We ran r2SCAN ΔSCF on r2SCAN+rVV10 geometries on a C atom (bonded to H and 2 C, and to Zr of the surface; one of 3 alike) of intact adsorbed MgCp2 on clean (-111) face of ZrO2 in the monoclinic phase (surface coverage 0.75 nm⁻²) (remark: not checked against measurements; partly dissociated, with a bond stretched by over 18%) and found that its C 1s binding energy shift relative to C bonded to H, 2 C and Mg in gas-phase MgCp2 is -1.02 eV, its initial-state contribution to the C 1s core-level shift relative to C bonded to H, 2 C and Mg in gaseous MgCp2 is 0.36 eV and its screening contribution to the C 1s CLS with respect to C bonded to H, 2 C and Mg in MgCp2(g) is -1.38 eV.
When a C atom (in C2H5; bonded to 3 H and C) of reacted ZnEt2 (split into C2H5Zn (on Ga and O) and C2H5 (on Ga)) on bare (010) face of beta-Ga2O3 (surface coverage 0.73 nm⁻²) is calculated with PBEsol ΔSCF on r2SCAN+rVV10 geometries (remark: not checked against measurements; the surface is metastable, as it has a lower form; other products may be lower), the C 1s chemical shift with respect to C bonded to 3 H and C in diethylzinc vapor is 0.14 eV.
When a C atom (bonded to 3 H and C) of adsorbed Pt(MeCp)Me3 (with a ligand detached from its metal) on bare AlN(10-10) surface (surface coverage 1.08 nm⁻²) is calculated with HSE06 ΔSCF on r2SCAN+rVV10 geometries (remark: not checked against measurements; partly dissociated, with a bond stretched by over 18%), the core-level C 1s binding-energy shift (relative to C bonded to 3 H and C in gaseous Pt(MeCp)Me3) is -0.70 eV.
When a C atom (in C3H9Si; bonded to 3 H and Si; C-Si 1.85 Å; one of 2 alike) of reacted SiMe3Cl (split into C3H9Si (on O) and Cl (on Sn)) on clean rutile SnO2(110) (surface coverage 0.78 nm⁻²) is calculated with PBEsol ΔSCF on r2SCAN+rVV10 geometries (remark: not checked against measurements; other products may be lower), the C 1s core-level shift with respect to C bound to 3 H and Si in gaseous trimethylchlorosilane is -0.76 eV.
When a C atom (in C5H8O2; bonded to 3 H and C; one of 2 alike) of reacted acetylacetone (enol) (inserted into a surface Si-Si bond) on Si(100)-(2×1):H,OH with one of each on every dimer and all OH along the same edge of the row (surface coverage 0.85 nm⁻²) is calculated with PBEsol ΔSCF on r2SCAN+rVV10 geometries (remark: not checked against measurements; the surface is metastable, as it has a lower form; other products may be lower), the C 1s BE shift relative to the free Hacac molecule (C bonded to 3 H and C), 2-atom average is -2.03 eV.
We ran PBEsol ΔSCF on r2SCAN+rVV10 geometries on a C atom (in C4H10AlO; bonded to H, O and 2 C) of reacted AlMe2(OiPr) (split into C4H10AlO (on Hf and O) and CH3 (on Hf)) on clean (001) face of HfO2 in the monoclinic phase (surface coverage 0.95 nm⁻²) (remark: not checked against measurements; the surface is metastable, as it has a lower form; other products may be lower) and found that its C 1s binding energy shift relative to C bonded to H, O and 2 C in gas-phase AlMe2(OiPr) is 0.03 eV.
When a C atom (bonded to 3 H and N; one of 2 alike) of intact adsorbed SiMe3(NMe2) on hydroxylated wurtzite ZnO(0001), with 5.6 bridging OH per nm² (coverage 0.92 per nm²) is calculated with PBEsol ΔSCF on r2SCAN+rVV10 geometries (remark: not checked against measurements; the slab has an unscreened polarization field; a bond of the surface opens), the binding-energy offset of the C 1s XPS peak from that of C bonded to 3 H and one N in gas-phase N-(trimethylsilyl)dimethylamine is -1.92 eV.
When a C atom (bonded to 1 B at 1.64 Å and 3 Si at 1.90 to 1.91 Å; bonded to the added B; 1.3 Å into the 4H-SiC from the interface at the Si face (0001) of 4H-SiC) at a Si dangling bond (backed by three C) with B in place of the Si (charge 0; 1.2 Å into the 4H-SiC from the interface at the Si face (0001) of 4H-SiC) in a stack of SiO2 on the {0001} faces of 4H-SiC is calculated with HSE06 ΔSCF (remark: atoms' shifts narrowly missed their lab check; one small model of the interface), the C 1s core-level shift (CLS) referenced to the average binding energy inside the 4H-SiC with the defect absent is 0.19 eV.
When a C atom (in C8H13Pt; bonded to 3 C and Pt) of the adsorbed product of the step Pt(MeCp)Me3 → Pt(MeCp)Me2* + Me* on clean (111) surface of aluminum (surface coverage 0.91 nm⁻²) is calculated with r2SCAN ΔSCF on r2SCAN+rVV10 geometries (remark: not checked against measurements; the product may have lower forms; a charge-transfer final state, so the main line may lie higher), the core-level C 1s binding-energy shift (relative to C bonded to 3 C and Pt in gaseous Pt(MeCp)Me3, after adding the adsorbate-free surface's work function) is -1.47 eV and the final-state (screening) part of the C 1s shift (relative to C bonded to 3 C and Pt in gaseous Pt(MeCp)Me3, after adding the adsorbate-free surface's work function) is -1.69 eV.
We ran PBEsol ΔSCF on r2SCAN+rVV10 geometries on a C atom (in C2H5; bonded to 3 H and C; one of 2 alike) of reacted GaEt3 (split into C2H5Ga (on N) and 2 × C2H5 (on Si)) on bare (0001) face of beta-Si3N4 (surface coverage 0.67 nm⁻²) (remark: not checked against measurements; the surface is metastable, as it has a lower form; other products may be lower) and found that its C 1s binding energy shift relative to C bonded to 3 H and C in gas-phase GaEt3 is -0.19 eV.
We ran HSE06 ΔSCF on r2SCAN+rVV10 geometries on a C atom (in C8H23N4Ta; bonded to 3 H and N; one of 7 alike) of the adsorbed product of the step O-Ta(NMe2)4* + H → O-Ta(NMe2)3(NMeCH2)* + H2 (earlier: Ta(NMe2)5 binds at O-H and loses NMe2 as HNMe2) on α-cristobalite SiO2(101) with 4.9 single silanols per nm² (coverage 0.61 per nm²) (remark: not checked against measurements; the product may have lower forms) and found that its C 1s core-level shift referenced to C with 3 H neighbours and one N neighbour in Ta(NMe2)5 vapour is 0.32 eV.
When a C atom (bonded to 3 H and Si; one of 2 alike) of intact adsorbed SiMe2(NMe2)2 on clean (101) face of TiO2 in the anatase structure (surface coverage 0.86 nm⁻²) is calculated with HSE06 ΔSCF on r2SCAN+rVV10 geometries (remark: not checked against measurements), the C 1s core-level shift with respect to C bound to 3 H and Si in gaseous bis(dimethylamino)dimethylsilane is 0.27 eV.
When a C atom (in C6H18N3Sn; bonded to 3 H and N; C-N 1.45 Å; one of 4 alike) of reacted Sn(NMe2)4 (split into C6H18N3Sn (on In) and C2H6N (on P)) on bare InP(110) surface (surface coverage 0.68 nm⁻²) is calculated with r2SCAN ΔSCF on r2SCAN+rVV10 geometries (remark: not checked against measurements; other products may be lower), the XPS chemical shift of C 1s relative to carbon bonded to 3 H and N in gaseous tetrakis(dimethylamino)tin is -0.69 eV, the initial-state contribution to the C 1s core-level shift relative to C bonded to 3 H and N in gas-phase Sn(NMe2)4 is 0.35 eV and the ΔE_FS, final-state part of the C 1s CLS referenced to C bound to 3 H and N in gaseous Sn(N(CH3)2)4 is -1.04 eV.
When a C atom (bonded to 3 H and Si; one of 3 alike) of intact adsorbed SiMe3Cl on bare a-Al2O3 (surface coverage 0.90 nm⁻²) is calculated with r2SCAN ΔSCF on r2SCAN+rVV10 geometries (remark: not checked against measurements; one small patch, and a learned potential made the glass; at best metastable, as a reacted form is lower), the C 1s core-level shift with respect to C bound to 3 H and Si in gaseous trimethylchlorosilane is 0.19 eV, the initial-state C 1s binding energy shift vs. C bonded to 3 H and Si in gas-phase SiMe3Cl is 0.97 eV and the ΔE_FS(C 1s) relative to C bonded to 3 H and Si in gaseous SiMe3Cl is -0.78 eV.
When a C atom (in C4H11NSi; bonded to 2 H, N and C; one of 2 alike) of reacted SiH3(NEt2) (split into C4H11NSi (on O and Ru) and 2 × H (on Ru)) on Ru(0001), with a quarter layer of O in hcp hollows (2×2) (coverage 0.99 per nm²) is calculated with RPBE ΔSCF on r2SCAN+rVV10 geometries (remark: not checked against measurements; other products may be lower), the core-level C 1s binding-energy shift (relative to C bonded to 2 H, N and C in gaseous SiH3(NEt2), after adding the adsorbate-free surface's work function) is -0.97 eV.
When a C atom (bonded to 2 H, C and Zn, and to Ni of the surface) of intact adsorbed ZnEt2 on NiSi(010) (clean surface, Pnma indexing, b = shortest axis) (surface coverage 0.44 nm⁻²) is calculated with r2SCAN ΔSCF on r2SCAN+rVV10 geometries (remark: not checked against measurements; the thin slab distorts; the surface is metastable, as it has a lower form; at best metastable, as a reacted form is lower), the core-level C 1s binding-energy shift (relative to C bonded to 2 H, C and Zn in gaseous ZnEt2, after adding the adsorbate-free surface's work function) is -1.25 eV, the initial-state part of the C 1s shift (relative to C bonded to 2 H, C and Zn in gaseous ZnEt2, after adding the adsorbate-free surface's work function) is 1.43 eV and the final-state (screening) part of the C 1s shift (relative to C bonded to 2 H, C and Zn in gaseous ZnEt2, after adding the adsorbate-free surface's work function) is -2.68 eV.
When a C atom (bonded to 3 H and O) of intact adsorbed MeOH on bare GaN(10-10) (coverage 1.01 per nm²) is calculated with HSE06 ΔSCF on r2SCAN+rVV10 geometries (remark: not checked against measurements; at best metastable, as a reacted form is lower), the C 1s BE shift referenced to C with 3 H and one O as bonded neighbours in methanol vapour is -0.30 eV.
We ran PBEsol ΔSCF on r2SCAN+rVV10 geometries on a C atom (bonded to 3 H and C) of intact adsorbed EtSH on bare Si0.5Ge0.5(100) slab with surface dimers buckled in a p(2 × 2) pattern (surface coverage 0.82 nm⁻²) (remark: not checked against measurements; one random arrangement of the alloy) and found that its C 1s XPS chemical shift from C bound to 3 H and one C in gas-phase CH3CH2SH is -0.60 eV.
We ran r2SCAN ΔSCF on r2SCAN+rVV10 geometries on a C atom (bonded to 3 H and C) of intact adsorbed EtOH on adsorbate-free In2O3(111) in the bixbyite structure (surface coverage 0.56 nm⁻²) (remark: not checked against measurements) and found that its C 1s XPS binding-energy shift relative to C bonded to 3 H and C in ethanol vapor is -0.19 eV, its initial-state part of the C 1s shift (relative to C bonded to 3 H and C in gaseous EtOH) is 1.15 eV and its final-state (screening) part of the C 1s shift (relative to C bonded to 3 H and C in gaseous EtOH) is -1.34 eV.
We ran r2SCAN ΔSCF on r2SCAN+rVV10 geometries on a C atom (bonded to 3 H and C; 2.8 Å above the adsorbate-free surface's top heavy atom) of intact adsorbed dicobalt hexacarbonyl tert-butylacetylene on clean (111) surface of copper (surface coverage 0.67 nm⁻²) (remark: not checked against measurements; partly dissociated, with a bond stretched by over 18%) and found that its core-level C 1s binding-energy shift (relative to C bonded to 3 H and C in gaseous CCTBA, after adding the adsorbate-free surface's work function) is -1.71 eV, its initial-state part of the C 1s shift (relative to C bonded to 3 H and C in gaseous CCTBA, after adding the adsorbate-free surface's work function) is 0.51 eV and its final-state (screening) part of the C 1s shift (relative to C bonded to 3 H and C in gaseous CCTBA, after adding the adsorbate-free surface's work function) is -2.22 eV.
When a C atom (in CH3; bonded to 3 H, and to Cu of the surface) of reacted Hf(MeCp)2Me(OMe) (split into C13H17HfO (on O) and CH3 (on Cu)) on bare Cu2O(111) surface (surface coverage 0.81 nm⁻²) is calculated with HSE06 ΔSCF on r2SCAN+rVV10 geometries (remark: not checked against measurements; another termination may be more stable; the surface is metastable, as it has a lower form; includes a rearrangement of the slab; other products may be lower), the core-level C 1s binding-energy shift (relative to C bonded to 3 H and Hf in gaseous Hf(MeCp)2Me(OMe)) is -0.32 eV.
When a C atom (bonded to 3 H and S) of intact adsorbed MeSH on clean (111) surface of rhodium (surface coverage 1.01 nm⁻²) is calculated with PBEsol ΔSCF on r2SCAN+rVV10 geometries (remark: not checked against measurements; at best metastable, as a reacted form is lower), the core-level C 1s binding-energy shift (relative to C bonded to 3 H and S in gaseous MeSH, after adding the adsorbate-free surface's work function) is -1.43 eV.
When a C atom (bonded to 3 H and N; one of 9 alike) of intact adsorbed Ta(NMe2)5 on clean (110) surface of molybdenum (surface coverage 0.89 nm⁻²) is calculated with r2SCAN ΔSCF on r2SCAN+rVV10 geometries (remark: not checked against measurements; partly dissociated, with a bond stretched by over 18%; at best metastable, as a reacted form is lower), the C 1s BE shift (adsorbate-free surface WF added, ref. C bonded to 3 H and N in PDMAT gas) is -0.54 eV.
We ran RPBE ΔSCF on r2SCAN+rVV10 geometries on a C atom (in C4H12N2Ti; bonded to 3 H and N; one of 4 alike) of the adsorbed product of the step Ti(NMe2)3* → Ti(NMe2)2* + NMe2* (earlier: Ti(NMe2)4 dissociates at its bond to NMe2) on bare W(110) (coverage 0.88 per nm²) (remark: not checked against measurements; the product may have lower forms) and found that its core-level C 1s binding-energy shift (relative to C bonded to 3 H and N in gaseous Ti(NMe2)4, a mean over 8 such atoms, after adding the adsorbate-free surface's work function) is -0.60 eV.
We ran RPBE ΔSCF on r2SCAN+rVV10 geometries on a C atom (bonded to H and 2 C, and to Ta of the surface; C-C 1.38 to 1.46 Å, C-surface Ta 2.74 Å; one of 2 alike) of intact adsorbed CoCp2 on bare cubic TaN(100), distorted (coverage 0.65 per nm²) (remark: not checked against measurements; the thin slab distorts; the surface is metastable, as it has a lower form; partly dissociated, with a bond stretched by over 18%; the slab is probably too thin, so it may be 0.4 eV off) and found that its shift in C 1s core ionisation energy (binding energy plus adsorbate-free surface work function) relative to carbon attached to 4 H in CH4 gas is -3.21 eV.
We ran RPBE ΔSCF on r2SCAN+rVV10 geometries on a C atom (in C2H6N; bonded to 3 H and N; one of 2 alike) of the adsorbed product of the step SiMe3* → SiMe2* + Me* (earlier: SiMe3(NMe2) dissociates at its bond to NMe2) on bare Pt(111) (coverage 0.94 per nm²) (remark: not checked against measurements; the program warned about the relaxation's electronic state; the product may have lower forms) and found that its core-level C 1s binding-energy shift (relative to C bonded to 3 H and N in gaseous SiMe3(NMe2), after adding the adsorbate-free surface's work function) is -0.70 eV.
When a C atom (in C2H5; bonded to 3 H and C, and to Co of the surface) of the adsorbed product of the step ZnEt* → Zn* + Et* (earlier: ZnEt2 dissociates at its bond to Et) on clean (0001) surface of cobalt (surface coverage 1.19 nm⁻²) is calculated with r2SCAN ΔSCF on r2SCAN+rVV10 geometries (remark: not checked against measurements; the product may have lower forms), the C 1s CLS (reference: C bonded to 3 H and C in gas-phase Et2Zn, work function φ of the adsorbate-free surface added) is -0.56 eV, the initial-state part of the C 1s shift (relative to C bonded to 3 H and C in gaseous ZnEt2, after adding the adsorbate-free surface's work function) is 2.19 eV and the final-state (screening) part of the C 1s shift (relative to C bonded to 3 H and C in gaseous ZnEt2, after adding the adsorbate-free surface's work function) is -2.75 eV.
We ran RPBE ΔSCF on r2SCAN+rVV10 geometries on a C atom (in C2H5Al; bonded to 3 H and C) of reacted AlEt3 (split into C2H5Al (on Pd) and 2 × C2H5 (on Pd)) on clean (111) surface of palladium (surface coverage 0.95 nm⁻²) (remark: not checked against measurements; other products may be lower; a charge-transfer final state, so the main line may lie higher) and found that its core-level C 1s binding-energy shift (relative to C bonded to 3 H and C in gaseous AlEt3, after adding the adsorbate-free surface's work function) is -0.63 eV.
When a C atom (bonded to H and 2 C, and to Ta of the surface) of intact adsorbed pyridine on clean (110) surface of tantalum (surface coverage 0.81 nm⁻²) is calculated with r2SCAN ΔSCF on r2SCAN+rVV10 geometries (remark: not checked against measurements), the core-level C 1s binding-energy shift (relative to C bonded to H and 2 C in gaseous pyridine, 1.39 and 1.39 Å from its heavy neighbours, after adding the adsorbate-free surface's work function) is -1.27 eV, the initial-state part of the C 1s shift (relative to C bonded to H and 2 C in gaseous pyridine, 1.39 and 1.39 Å from its heavy neighbours, after adding the adsorbate-free surface's work function) is 1.93 eV and the final-state (screening) part of the C 1s shift (relative to C bonded to H and 2 C in gaseous pyridine, 1.39 and 1.39 Å from its heavy neighbours, after adding the adsorbate-free surface's work function) is -3.20 eV.